Computed values

At the GGA-PBEsol level, the band of the Al-O stretch of O bonded to two Al and C (mixed with the rock of CH3 bonded to C; skeletal bend at Al bonded to C and three O; one mode per cell) at the reacting site after the step O-SiMe3* + [AlMe2(OiPr)]2 → O-Al2Me3(OiPr)2* + SiMe4 (earlier: SiMe3(NMe2) binds at O-H and loses NMe2 as HNMe2) on low-cristobalite SiO2(101) (single-silanol coverage: 4.9 nm⁻²) (A_cell = 1.6 nm²) (remark: the product may have lower forms) shows a mean length of the bonds involved in the stretch of 1.867 angstrom.

At the r²SCAN+rVV10 level, the band of the Si-H stretch of SiH bonded to three Si (2 modes per cell) at the reacting site after the step O-H* + O-MoO2Cl* → (O)2MoO2* + HCl (earlier: MoO2Cl2 binds at O-H and loses Cl as HCl) on Si(100)-(2×1), with one OH and one H on each dimer, and every OH on the same side of the row (1.2 nm² cell) (remark: the product may have lower forms) shows a mean length of the bonds involved in the stretch of 1.489 angstrom and a longitudinal Cartesian force constant between the bonded atoms of 16.4 eV/Å².

At the GGA-PBEsol level, the band of the symmetric As-H stretch of AsH2 bonded to Ge (one mode per cell) at the reacting site after the step AsH3(g) → AsH2* + H* (at the two atoms of one dimer (bare Ge and bare Ge)) on clean, 2×1-reconstructed (001) face of germanium (A_cell = 2.6 nm²) (remark: the product may have lower forms) shows a mean length of the bonds involved in the stretch of 1.538 angstrom.

At the rev-vdW-DF2 level, the band of the symmetric Pt-C stretch of CH3 bonded to Pt (one mode per cell) at the reacting site after the step Pt(MeCp)Me3 → C9H15Pt* + H* (Pt(MeCp)Me3 dissociates at a C-H bond of the ring's methyl) on Ru(0001), with a quarter layer of O in hcp hollows (2×2) (A_cell = 1.0 nm²) (remark: the product may have lower forms) shows a mean length of the bonds involved in the stretch of 2.065 angstrom.

At the r²SCAN+rVV10 level, the band of the O-H stretch of OH bonded to two Zn (one mode per cell) at the reacting site before the step O-H* + AlMe3 → O-AlMe2* + CH4 on a-InGaZnO4 terminated by OH at an areal density of 6.9 nm⁻² (A_cell = 1.2 nm²) (remark: one small patch, and a learned potential made the glass) shows a mean length of the bonds involved in the stretch of 0.965 angstrom and a longitudinal Cartesian force constant between the bonded atoms of 48.8 eV/Å².

At the r²SCAN+rVV10 level, the band of the N-H stretch of weakly hydrogen-bonded NH bonded to two Si (3 modes per cell) at the reacting site before the step N-H* + HfCl4 → N-HfCl3* + HCl on (0001)-oriented β-Si3N4 with 6.0 NH2 and 6.0 NH surface species per nm² (A_cell = 1.5 nm²) shows a mean length of the bonds involved in the stretch of 1.021 angstrom, a longitudinal Cartesian force constant between the bonded atoms of 38.1 eV/Å² and a d(H···N) of 2.24 angstrom.

At the r²SCAN+rVV10 level, the band of the symmetric C-H stretch of CH3 bonded to C (one mode per cell) at the reacting site after the step O-H* + Ru(EtCp)(dmpd) → O-Ru(EtCp)* + Hdmpd (dmpd = 2,4-dimethylpentadienyl) on hydroxyl-terminated monoclinic HfO2(-111) with 2.3 terminal and 2.3 bridged OH per nm² (A_cell = 1.3 nm²) (remark: the product may have lower forms) shows a mean length of the bonds involved in the stretch of 1.094 angstrom and a longitudinal Cartesian force constant between the bonded atoms of 29.4 eV/Å².